With transition-state theory on RPBE with PBEsol's prefactor, we obtain for a Sn adatom on Zr(0001) (remark: the same calculation in r2SCAN+rVV10 missed its lab check on barriers; the program warned about an electronic state; the slab's magnetism may be an artefact) a rate per path of hopping in the easiest direction (25 °C) of 2.8e+10 s⁻¹ and a rate per path of hopping in the easiest direction (100 °C) of 6.2e+10 s⁻¹.